α-quartz silica, defect pair of interstitial oxygen and a hafnium-on-silicon substitution, charge -1, spin 1/2, about C1 symmetry, nucleus: Hf with 5 O at 1.94 to 2.05 Å, part of the defect, 2.04 Å from the atom with the most spin by HSE (remark: the isotropic part lacks core polarization) => A$_{iso}$(¹⁷⁷Hf) -40.8 MHz, ¹⁷⁷Hf anisotropic hyperfine parameter b (A∥ = a + 2b) 0.87 MHz
reaction Si(CH3)(OC(CH3)(CHC(CH3)(O)))* → acac* + SiCH3* on Co(0001), acac: acetylacetonate by rev-vdW-DF2 (remark: not checked against measurements) => reaction energy with each species adsorbed separately 0.17 eV
reaction RuO(dmpd)* → RuO* + dmpd* on Ru(10-11), dmpd: 2,4-dimethylpentadienyl by harmonic transition-state theory on RPBE//rev-vdW-DF2 => base-10 logarithm of the forward reaction rate constant in s⁻¹ at 200 °C 6.0, base-10 logarithm of the forward reaction rate constant in s⁻¹ at 300 °C 7.3, base-10 logarithm of the forward reaction rate constant in s⁻¹ at 400 °C 8.1, log10 of the reverse rate coefficient in s⁻¹ per surface site at 300 °C, for unit coverages of the reacting species 6.5
gaseous RuCpMe, name: (cyclopentadienyl)(methyl)ruthenium by PBE0-D3(BJ)//ωB97X-D3(BJ) (remark: not checked against measurements; a ground state's spin is unsure) => adiabatic electron affinity 0.35 eV, E(neutral) − E(anion) at the anion's equilibrium geometry 0.60 eV
O vacancy near the a-Al$_2$O$_3$/c-In$_2$O$_3$(001) (bixbyite) interface, 2.4 Å into the bixbyite In2O3 from interface 1, total charge +2, reaction: H in the O vacancy + H on a nearby anion → the vacancy + H2 by r²SCAN (remark: one path at one site in one model; the reactants have a lower arrangement; not checked against measurements) => forward barrier height 0.61 eV, reaction energy, ΔE 0.46 eV
Br atom loss from gaseous MoBr$_4$ to form MoBr$_3$ by r2SCAN-D4//ωB97X-D3(BJ) (remark: not checked against measurements) => ΔE$_{diss}$(0 K) 3.12 eV
interstitial O in amorphous In-Ga-Zn-O with an In:Ga:Zn atomic ratio of 5:1:6, site with a peroxo group for q = 0, binding Ga (1.88 Å) and Zn (1.98 Å) through one O, and two Zn (1.98, 2.01 Å) through the other by r²SCAN (remark: a learned potential made the glass; not checked against measurements, and a related check on crystals missed; a single hole may be bound too weakly; one site in one model; includes a lasting rearrangement of the glass) => (0/1-) level's depth below the conduction band minimum 0.36 eV, (1-/2-) level's depth below the conduction band minimum 0.74 eV, (0/1-) level relative to the valence band maximum 0.61 eV, (1-/2-) level relative to the valence band maximum 0.23 eV
the aqueous conversion of [Cu(C6H5O2)(H2O)3]⁺ (square pyramidal, doublet, ligand bound by 1 phenolic O and 1 phenolic OH, protonated at coordinated phenolic O) to [Cu(C6H5O2)(H2O)4]⁺ (square pyramidal, doublet, ligand bound by 1 phenolic O, protonated at phenolic O), balanced by liquid water; ligand, in any protonation state: catecholate by r2SCAN-D4/SMD//B3LYP-D4 with no outer waters (remark: not checked against measurements) => standard-state Gibbs free energy change (25 °C) -8.9 kJ/mol
amorphous Al$_2$O$_3$ with 7.2 F/nm², reaction Al(hfac)2* + F* → Al vacancy + AlF(hfac)2(g) at a top Al atom (originally bonded to 2 O and 2 F), A = 1.11 nm² per surface cell by ωB97M-V//r2SCAN+rVV10 (remark: not checked against measurements; a state may be metastable; crowded by its periodic images; one patch of a glass that a learned potential made; the surface is metastable, as it has a lower form) => E$_{des}$ of the etch product 2.92 eV
reorganized amorphous Ta$_2$O$_5$ surface with OH termination after HF adsorption to a coverage of 4.7 nm⁻², removal of one surface atom as TaF5(g), A = 1.27 nm² per surface cell by RPBE//r2SCAN+rVV10 (remark: not checked against measurements; a rebuilt layer, which a real surface needn't reach; an upper bound; one patch of a glass that a learned potential made) => energy cost of removal at the easiest site found, with any ligands abstracted from the surface 2.83 eV
reaction Co(acac)2* → Co(acac)* + acac* on Al/Co-terminated CoAl(110) precovered with 5.0 CH3 per nm², 1.6 nm² cell, acac: acetylacetonate by r2SCAN+rVV10//rev-vdW-DF2 (remark: the same calculation in rev-vdW-DF2 missed its lab check on clean surfaces' barriers; the energy of spin polarization is rev-vdW-DF2's; the layer rearranges into a higher form than its reference, and a lower one may exist; the clean surface's value is doubtful; getting through the layer probably has a higher barrier; only an estimate, as no saddle converged; the slab's lower magnetic state isn't used; may be off by tenths of an eV, from the treatment of spin; may be bound too weakly, as this method favours another spin; it binds differently on the clean surface) => change in apparent activation energy relative to the clean surface, both measured from the gas phase 0.69 eV
unsupported (001) nanosheet comprising 8 cationic layers of t-ZrO$_2$ (P42/nmc), indexing cell 3.6 Å × 3.6 Å × 5.2 Å, H$_2$O uptake of 2 per 26 Å² per side by r2SCAN+rVV10 (remark: not checked against measurements) => bulk energy of the parent phase with respect to monoclinic P21/c bulk 60.9 meV per cation
amorphous Si3N4 with 4.3 NH2 and 4.3 NH per nm², MoO2Cl2 adsorbed on a full inhibitor layer of acetic acid (bound by AcOH + NH2* → C2H3O2* + NH3; 4.3 per nm²), less one molecule per cell,, 1.16 nm² cell, gas at 10 Pa by transition-state theory on optB88-vdW//r2SCAN+rVV10 (remark: not checked against measurements; one patch of a glass that a learned potential made; the slab has a lower form; with estimated vibrations) => log10 of the equilibrium fractional coverage of the molecular (non-dissociated) precursor state at 400 °C, ignoring its reactions -3.9
wurtzite GaN with Ca on 8.33% of the cation sites and Ti on 8.33% of the cation sites, (0001) film at -2% biaxial strain, one quasi-random Ga40Ca4Ti4N48 cell, single domain by DFT-LDA (remark: not checked against measurements) => piezoelectric stress constant e33 0.89 C/m², piezoelectric stress constant e31 -0.52 C/m², piezoelectric stress constant e15 -0.43 C/m², e31,f -0.83 C/m²
gas-phase reaction Zr(NMe2)3(StBu) → Zr(NMe2)3 + StBu by a collision-limit estimate on r2SCAN-D4//PBE0-D3(BJ) (remark: not checked against measurements) => log₁₀ of the upper-bound high-pressure-limit rate coefficient in s⁻¹ at 200 °C -20.8, log₁₀ of the upper-bound high-pressure-limit rate coefficient in s⁻¹ at 300 °C -13.7, log₁₀ of the upper-bound high-pressure-limit rate coefficient in s⁻¹ at 400 °C -8.7
w-aluminum nitride, defect pair of interstitial hydrogen and an aluminum monovacancy, energetically preferred configuration in each charge state by HSE (remark: not checked against measurements) => algebraically smallest eigenvalue of P$_{ij}$, the elastic dipole tensor, in the -1 charge state with E$_F$ at the valence-band edge (positive if the crystal expands) -3.9 eV, middle eigenvalue of the elastic dipole tensor, charge state -1, E$_F$ at the valence band maximum (positive for lattice expansion) 8.4 eV, largest elastic dipole eigenvalue at charge -1, Fermi energy at the valence-band maximum (positive if the lattice expands) 10.0 eV
gas-phase dissociation Mo(NtBu)2(NH2)2 → Mo(NtBu)2(NH2) + NH2 by B2GP-PLYP-D3(BJ)//ωB97X-D3(BJ) (remark: not checked against measurements) => ΔE$_{diss}$(0 K) 3.77 eV
Mo(110) (clean surface), Zn atom (in C2H5Zn; bonded to C, and to 3 Mo of the surface) of the adsorbed product of the step ZnEt2 → ZnEt* + Et*, 0.89 nm⁻² coverage by r2SCAN ΔSCF on r2SCAN+rVV10 geometries (remark: its lab check passed, but had no case like this; its calibration, in a metal, may not carry over; the product may have lower forms) => binding energy of the Zn 2p3/2 photoemission line (zero at the Fermi level, calibrated using one measured line) 1020.95 eV
wet-etch step in which aqueous OH⁻ breaks the Ge-Si bond of the SiGe cluster model Ge(GeH$_3$)(SiH$_3$)(OH)-SiH$_3$, plus 3 explicit H2O, etchant conc. 1 M, proceeding associatively by LC-ωPBE-D3(BJ)/SMD//B3LYP-D4 (remark: this method missed its lab check) => Gibbs free energy of the reactant complex relative to the separated reactants at 25 °C 13.9 kJ/mol, ΔG$_{TS1}$ referenced to the separate reactants (Ge–O bond making and H transfer, T = 25 °C) 35.6 kJ/mol, free energy of intermediate 1 (adduct) at 25 °C with respect to the separated reactants 33.7 kJ/mol, free energy of intermediate 2, with the bond cleaved and a new group on the centre, relative to the isolated reactants at 25 °C 92.8 kJ/mol, Gibbs energy ΔG of transition state 3 (hydrogen transfer step) with respect to infinitely separated reactants at 25 °C 99.7 kJ/mol, Gibbs free energy of the product complex relative to the separated reactants at 25 °C 11.0 kJ/mol
zinc-blende ZnS(110), with one H2S for each top Zn, a third of them split into SH and H, reaction S-H* + Hf(NMe2)4 → S-Hf(NMe2)3* + HNMe2 (first ligand exchange), lateral cell area of 1.22 nm² by rev-vdW-DF2//r2SCAN+rVV10 (remark: not checked against measurements; the reference surface relaxed to a lower form) => adsorption energy prior to reaction, negative for binding -0.75 eV, ΔE$_{rxn}$ from the separated reactants to the separated products -1.15 eV, reaction energy for the lowest-energy site found, between separated reactants and separated products -1.27 eV, energy of the adsorbed products relative to the separated reactants, before desorption -1.66 eV, energy cost of desorbing the gaseous product from the surface 0.51 eV
amorphous Al$_2$O$_3$/amorphous InGaZnO$_4$ heterostructure, added N atom (bonded to 1 O at 1.25 Å and 1 Al at 2.00 Å with an angle of 129°; 2.2 Å into the amorphous Al2O3 from the interface) at an O vacancy with added N (charge +3; spin moment 2 μB; 2.2 Å into the amorphous Al2O3 from the interface) in a stack by HSE (remark: one small model of the interface; includes a wider rearrangement of the stack; atoms move off their sites) => ground-state N partial charge from intrinsic atomic orbitals -0.04 e
c-silicon, interstitial carbon, charge +1, spin 1/2, about C2v symmetry, nucleus: Si with 1 C at 1.85 Å and 3 Si at 2.34 to 2.45 Å, 1.85 Å from the atom with the most spin, mean of 2 alike by r2SCAN on HSE06 geometries => Voronoi spin population of the atom 0.008 electrons
non-crystalline SiOₓ of composition x = 1.5 (Si$_{44}$O$_{66}$ cell), reaction Si-Si + HF → Si-F + H-Si of one molecule with one Si-Si bond, one typical site, d(Si–Si) = 2.33 Å, attacked Si bound to 1 O + 3 Si, leaving Si to 3 O + 1 Si, ∠(attacked–leaving–neighbor) = 105°, 110°, 115° by PBE0-D3(BJ) on r2SCAN+rVV10 geometries (remark: the same calculation in r2SCAN+rVV10 missed its lab check on reaction energies; the glass is a bond-switching model) => energy of reaction from the separated gas molecule and glass, negative when energetically favored -0.55 eV
low-density a-InGaZnO$_4$ (ρ = 4.75 g/cm³), Ga atom (neighbours O at 1.82, 1.83 and 1.91 Å; nearest metal Zn at 2.96 Å; 1.91 Å from the defect) with the most spin in its sphere at an O vacancy (charge +1; the missing O was bonded to 1 In, 2 Ga and 1 Zn; nearest metals Ga at 1.9 Å, Ga at 2.1 Å, In at 2.3 Å, Zn at 2.5 Å and Ga at 2.9 Å) by HSE06 on r2SCAN geometries (remark: a learned potential made the glass; this form is never the stable one in HSE06) => s-orbital spin population in the atom's PAW sphere 0.124 electrons, p component of the local spin magnetization in the PAW sphere 0.103 electrons, n$_d$↑ − n$_d$↓ in the atom's PAW sphere 0.007 electrons